| formula | symmetry | system | theory | remark | result |
|---|---|---|---|---|---|
| Mn3Ga2Al2 | - | thin (100)-oriented layer, about 8 Å thick (on the ordered crystal's own axes) | GGA-PBEsol | - | a-axis lattice constant 3.658 Å; b 6.200 Å; mean NN distance 2.515 Å; distance between the outermost atomic planes 6.974 Å |
| Y2ScAu | Imm2 | - | PET-OMAD-S (machine-learned potential) | - | Hill shear modulus 30.04 GPa; polycrystalline Young's modulus (Hill) 76.90 GPa; VRH Poisson's ratio 0.280; polycrystalline longitudinal sound velocity 3.729 km s⁻¹; transverse sound velocity vt of the polycrystalline aggregate 2.061 km s⁻¹; θD^el 234.9 K |
| ordered Mg0.2Cd0.2Zn0.6Te (1 0 0) | Imm2 | 4.4 Å film | HSE06 | - | electron affinity 2.9 eV |
| Mg8Ag2In (0 1 0) | Imm2 | 7.1 Å film | HSE06 | doubtful: it includes the strain energy of another functional's geometry | surface energy σ 0.7 J m-2 |
| BaSc2HfO6 | Pmc21 | - | HSE06 | - | calculated maximum gap around the Fermi energy 5.207 eV; calculated energy separation between the highest filled and lowest empty states 5.207 eV |
| CoNi | P-3m1 | - | PET-OMat-S (machine-learned potential) | - | cell volume per atom 11 Å³/atom |
| Sc3As2S (0 1 0) | Immm | 10.7 Å film | GGA-PBEsol | - | surface energy σ 0.7 J m-2 |
| MgIn2SnAs4 | I-42m | Bi dopant on a Mg site, 1 in 5 | vdW-DF | doubtful: it includes the strain energy of another functional's geometry | substitution energy E_sub 2.5 eV |
| Au2Cu3 | R-3m | (0001) surface, 3.6 Å film | r²SCAN | doubtful: the k-mesh, or the interpolation on it, may be too coarse | E_vac − EF 5.2 eV |
| RuNiAl12 | Amm2 | neutral Ni self-interstitial, 28-atom cell, from the pure elements | GGA-PBEsol | - | formation energy -0.7 eV |
| AlOCl | - | neutral Al vacancy in a sheet, 24-atom cell | LDA | - | maximum spin magnetic moment on a single atom 0.499 μ_B |
| BaCoSi (1 0 0) | P4/nmm | 9.7 Å film | GGA-PBEsol | - | N(E) within ~0.2 eV of EF 0.742 states/eV per atom; DOS spin polarization near EF -0.27 %; maximum spin magnetic moment on a single atom 0.045 μ_B |
| BaMgPH | P3m1 | - | mBEEF | - | calculated bandgap energy 2.5 eV |
| InSb-IV | Cmcm | Ir substituting for In (site 1 of 2), 1 in 12 | MACE-MPA-0 (machine-learned potential) | - | substitution energy E_sub 0.6 eV |
| RhClI2 | - | Te dopant on an I site in a sheet, 1 in 16 | PET-OMat-S (machine-learned potential) | - | substitution energy E_sub 0.6 eV |
| Nb2RhS6 | C2/m | atomically thin sheet, 2 layers | r²SCAN+SOC | - | N(E) within ~0.2 eV of EF 0.237 states/eV per atom |
| C54 TiSi2 | Fddd | Mg substituting for Ti, 1 in 12 | HSE06 | - | substitution energy E_sub 3.3 eV |
| ScCu2Si2 | I4/mmm | - | mBEEF | - | N(E) within ~0.4 eV of EF 0.230 states/eV per atom |
| Mg2CdS2Se | Cmc21 | (100) surface, 18.5 Å film | HSE06 | - | surface energy σ 0.5 J m-2 |
| Y2SiSe | P4/mmm | neutral vacant Y site (next to 2 Se and 4 Si), 32-atom cell, from the pure elements | HSE06 | doubtful: it includes the strain energy of another functional's geometry | formation energy 5.5 eV |
| BaCa3Pd | Pm-3m | neutral Ca-on-Ba antisite, 35-atom cell | HSE06 | - | N(E) within ~0.4 eV of EF 0.708 states/eV per atom |
| Al2AsSb | R-3m | neutral Al vacancy, 28-atom cell, from the pure elements | LDA | doubtful: it includes the strain energy of another functional's geometry | formation energy 0.8 eV |
| Ti2PdZn | F-43m | In dopant on a Zn site, 1 in 8 | GGA-PBEsol | - | N(E) within ~0.4 eV of EF 0.839 states/eV per atom; DOS spin polarization near EF 70.58 %; total spin moment per cell 17.04 μ_B; maximum spin magnetic moment on a single atom 1.121 μ_B |
| CsAuClF2 | C2/m | - | WC | doubtful | electron effective mass 6.40 m₀ |
| Sc2Pt2Ga | Immm | (100) surface, 8.5 Å film | r²SCAN | - | mean NN distance 2.617 Å; height difference between the highest and lowest nuclei in the film 6.710 Å; minimum nearest-neighbour distance 2.517 Å |
| MoReS4 | Cm | atomically thin sheet, 1 layer | HSE06+BSE | - | binding energy of the first direct exciton 0.647 eV; excitation energy of the lowest-lying bright excitonic state 0.833 eV |
| Ti2NbC | C2/m | - | r²SCAN+rVV10 | - | N(E) within ~0.2 eV of EF 0.825 states/eV per atom; mean Fermi speed 3.068 10⁵ m/s |
| CaNb3O8 | Cm | - | GGA-PBEsol | - | calculated bandgap energy 0.0 eV |
| RuCuZn2 | P4/mmm | neutral vacant Ru site, 32-atom cell, from the pure elements | r²SCAN | - | formation energy 0.8 eV |
| Rb2NaInI4 | P2/m | Tl substituting for In, 1 in 4 | LDA | doubtful: it includes the strain energy of another functional's geometry | substitution energy E_sub -0.4 eV |
| Rh5Al | Cmmm | (100) surface, 11.3 Å film | r²SCAN+SOC | doubtful: it includes the strain energy of another functional's geometry | surface energy σ 2.5 J m-2 |
| ordered Hf0.5Ti0.5Pd2Al (11-20) | P-6m2 | 6.3 Å film | GGA-PBEsol | - | surface energy σ 2.0 J m-2 |